{"formula": "YHfSb", "sg": "I4/mmm", "xc": "r²SCAN", "remark": "the magnetic order is undecided", "magnetic moment per atom [μ_B/atom]": 0.08}
{"formula": "trigonal Rh2Ir2Cu", "sg": "P-3m1", "xc": "r²SCAN", "magnetic moment per atom [μ_B/atom]": 0.00}
{"formula": "half-Heusler FeZrTe", "xc": "r2SCAN+rVV10", "magnetic moment per atom [μ_B/atom]": 0.00}
{"formula": "wurtzite-derived zinc antimony nitride", "xc": "r²SCAN", "magnetic moment per atom [μ_B/atom]": 0.00}
{"formula": "ScTi5N6", "sg": "C2/m", "xc": "r²SCAN", "magnetic moment per atom [μ_B/atom]": 0.00}
{"formula": "tetragonal Mn7Si12", "sg": "I4122", "xc": "r²SCAN", "remark": "the magnetic order is undecided", "magnetic moment per atom [μ_B/atom]": 0.00}
{"formula": "monoclinic Cu2CdGeSe2S2", "sg": "C2", "xc": "r2SCAN+rVV10", "magnetic moment per atom [μ_B/atom]": 0.00}
{"formula": "hexagonal PtZn3", "sg": "P63/mmc", "xc": "r²SCAN", "magnetic moment per atom [μ_B/atom]": 0.00}
{"formula": "monoclinic AgSc2Te3", "sg": "C2/m", "xc": "r²SCAN", "magnetic moment per atom [μ_B/atom]": 0.00}
{"formula": "tetragonal Li3VSe4", "sg": "I-42m", "xc": "r²SCAN", "magnetic moment per atom [μ_B/atom]": 0.00}
{"formula": "orthorhombic NiRh2Bi6", "sg": "Pnnm", "xc": "r²SCAN", "magnetic moment per atom [μ_B/atom]": 0.00}
{"formula": "tetragonal Cs2AgYBr6", "sg": "I4/m", "xc": "r2SCAN+rVV10", "magnetic moment per atom [μ_B/atom]": 0.00}
{"formula": "Zr3Sb", "sg": "P42/n", "xc": "r²SCAN", "magnetic moment per atom [μ_B/atom]": 0.00}
{"formula": "Sc3Zr3Ni2", "sg": "Amm2", "xc": "r²SCAN", "remark": "the magnetic order is undecided", "magnetic moment per atom [μ_B/atom]": 0.00}
{"formula": "orthorhombic Hf2TiO3N2", "sg": "Cmc21", "xc": "r²SCAN", "magnetic moment per atom [μ_B/atom]": 0.00}
{"formula": "KLuO2", "sg": "P63/mmc", "xc": "r2SCAN+rVV10", "magnetic moment per atom [μ_B/atom]": 0.00}
{"formula": "monoclinic Ca2HfTiO6", "sg": "Pc", "xc": "r²SCAN", "magnetic moment per atom [μ_B/atom]": 0.00}
{"formula": "NaCaTiNbO6", "sg": "R3", "xc": "GGA-PBEsol", "magnetic moment per atom [μ_B/atom]": 0.00}
{"formula": "rhombohedral TlDySe2", "sg": "R-3m", "xc": "r2SCAN+rVV10", "remark": "4f moments left out", "magnetic moment per atom [μ_B/atom]": 0.00}
{"formula": "tetragonal Ba3Ta4O12", "sg": "I4/mmm", "xc": "r²SCAN", "magnetic moment per atom [μ_B/atom]": 0.00}
{"formula": "cubic ordered TlBr0.25Cl0.75", "sg": "Im-3m", "xc": "r2SCAN+rVV10", "magnetic moment per atom [μ_B/atom]": 0.00}
{"formula": "rhombohedral TiNbO3", "sg": "R-3", "xc": "r2SCAN+U", "remark": "the magnetic order is undecided", "magnetic moment per atom [μ_B/atom]": 0.00}
{"formula": "cubic Mg4Ir7Ge6", "sg": "Im-3m", "xc": "r²SCAN", "magnetic moment per atom [μ_B/atom]": 0.00}
{"formula": "hexagonal La3ZnGaS7", "sg": "P63", "xc": "r2SCAN+rVV10", "magnetic moment per atom [μ_B/atom]": 0.00}